Simulation summary

| compound | symmetry | functional | result |
|---|---|---|---|
| YPdCuSn | F-43m | r²SCAN | electron occupation of the 5s subshell per tin atom 1.3; normalized first moment of the occupied Sn 5s projected density of states about EF -7.98 eV; electron occupation of the 5p subshell per tin atom 3.1; normalized first moment of the occupied Sn 5p projected density of states about EF -3.08 eV |
| monoclinic K2BaThO4 | P2/m | r²SCAN | electron occupation of the 3p subshell per potassium atom 6.0; barycentre of the filled part of the K 3p band referenced to the valence band edge Ev -12.93 eV; electron occupation of the 5p subshell per barium atom 5.9; barycentre of the filled part of the Ba 5p band referenced to the valence band edge Ev -10.60 eV; electron occupation of the 6d subshell per thorium atom 1.5; barycentre of the filled part of the Th 6d band referenced to the valence band edge Ev -1.95 eV |
| monoclinic (I2)(AsF6) | C2/m | r2SCAN+rVV10 | electron occupation of the 2p subshell per fluorine atom 5.6; barycentre of the filled part of the F 2p band referenced to the valence band edge Ev -4.25 eV |
| hexagonal Li8CoO6 | P6_3cm | r2SCAN+U | electron occupation of the 3d subshell per cobalt atom 6.7; barycentre of the filled part of the Co 3d band referenced to the valence band edge Ev -5.47 eV; electron occupation of the 2p subshell per oxygen atom 5.3; barycentre of the filled part of the O 2p band referenced to the valence band edge Ev -1.78 eV |
| tetragonal Mn2Pd3Ag | P4/mmm | r²SCAN | electron occupation of the 3d subshell per manganese atom 5.4; normalized first moment of the occupied Mn 3d projected density of states about EF -3.26 eV; electron occupation of the 4d subshell per palladium atom 9.4; normalized first moment of the occupied Pd 4d projected density of states about EF -2.86 eV; electron occupation of the 4d subshell per silver atom 9.9; normalized first moment of the occupied Ag 4d projected density of states about EF -4.28 eV |
| tetragonal Zr4PtCu | P4/mmm | r²SCAN | electron occupation of the 4d subshell per zirconium atom 3.1; normalized first moment of the occupied Zr 4d projected density of states about EF -1.76 eV; electron occupation of the 5d subshell per platinum atom 8.9; normalized first moment of the occupied Pt 5d projected density of states about EF -4.07 eV; electron occupation of the 3d subshell per copper atom 9.7; normalized first moment of the occupied Cu 3d projected density of states about EF -3.29 eV |
| orthorhombic IrAgB | Fdd2 | r²SCAN | electron occupation of the 5d subshell per iridium atom 7.9; normalized first moment of the occupied Ir 5d projected density of states about EF -3.80 eV; electron occupation of the 4d subshell per silver atom 9.8; normalized first moment of the occupied Ag 4d projected density of states about EF -5.06 eV; electron occupation of the 2p subshell per boron atom 2.6; normalized first moment of the occupied B 2p projected density of states about EF -4.99 eV |
| orthorhombic RbH2AsO4 | - | r²SCAN | electron occupation of the 4p subshell per arsenic atom 1.2; barycentre of the filled part of the As 4p band referenced to the valence band edge Ev -4.20 eV; electron occupation of the 2p subshell per oxygen atom 5.0; barycentre of the filled part of the O 2p band referenced to the valence band edge Ev -2.04 eV |
| tetragonal Ni4Rh | I4/mmm | r²SCAN | electron occupation of the 3d subshell per nickel atom 8.8; normalized first moment of the occupied Ni 3d projected density of states about EF -2.34 eV; electron occupation of the 4d subshell per rhodium atom 8.3; normalized first moment of the occupied Rh 4d projected density of states about EF -3.25 eV |
| C20H13ClN2O3S | P-1 | r2SCAN+rVV10 | electron occupation of the 2p subshell per carbon atom 2.8; barycentre of the filled part of the C 2p band referenced to the valence band edge Ev -4.75 eV; electron occupation of the 1s subshell per hydrogen atom 0.7; barycentre of the filled part of the H 1s band referenced to the valence band edge Ev -5.56 eV; electron occupation of the 2p subshell per oxygen atom 4.5; barycentre of the filled part of the O 2p band referenced to the valence band edge Ev -3.42 eV |
| tetragonal InSnSe2 | I4mm | r2SCAN+rVV10 | electron occupation of the 4p subshell per selenium atom 4.5; normalized first moment of the occupied Se 4p projected density of states about EF -3.62 eV |
| monoclinic CuAuTe | C2/m | r2SCAN+rVV10 | electron occupation of the 5p subshell per tellurium atom 4.4; normalized first moment of the occupied Te 5p projected density of states about EF -3.38 eV |